Computed values

hexagonal MnSiN₂ (P6₃/mmc, hexagonal), using the MnCN₂ cell parameters by DFT-LDA -> electronic DOS in a window of about ±0.2 eV centered on the Fermi energy 0.369 states/eV per atom, maximum spin magnetic moment on a single atom 2.701 μ_B
rhombohedral RuCo₃Ag (R3m, rhombohedral), at p = 2 GPa by TM -> magnetic moment per atom 1.14 μB per atom
trigonal CuZnTe₂ (P3m1, trigonal) by SevenNet-l3i5 (machine-learned potential) -> arithmetic mean of the Voigt and Reuss shear moduli 9.29 GPa, Young's modulus (Voigt–Reuss–Hill average) 26.08 GPa, single-crystal elastic constant C11 57.61 GPa, single-crystal elastic constant C12 43.36 GPa, single-crystal elastic constant C13 32.57 GPa, single-crystal elastic constant C33 75.06 GPa
hexagonal CaAuAs (P6̄m2, hexagonal), under uniaxial strain of +1.2% in the [11̄00] direction by MS-PBEl -> electronic DOS in a window of about ±0.2 eV centered on the Fermi energy 0.255 states/eV per atom, average band velocity magnitude at EF 4.633 10⁵ m/s, ΔE vs. the undeformed cell 1.042 meV atom⁻¹, uniaxial stress σ (positive in tension) 1.125 GPa
orthorhombic PdPbS (Pca2₁, orthorhombic) by WC -> electronic DOS in a window of about ±0.4 eV centered on the Fermi energy 0.299 states/eV per atom
Y2CrTeO8 (Cmmm) by PET-OMat-S (machine-learned potential) -> average volume per atom 13.1 Å^3/atom
hexagonal Mg₂AgAl (P6₃/mmc, hexagonal), using the Mg₂CuAl cell parameters by r²SCAN -> average distance from each atom to its closest neighbor 2.652 Å, average of the 11 shortest interatomic distances from the Ag site 2.769 Å
VCu8 (I4/mmm), +3% uniaxial strain along [001] by HSE (remark: not the ground state) -> electronic DOS in a window of about ±0.2 eV centered on the Fermi energy 0.266 states/eV per atom, spin polarization ratio near the Fermi energy 5.77 %, maximum spin magnetic moment on a single atom 2.320 μ_B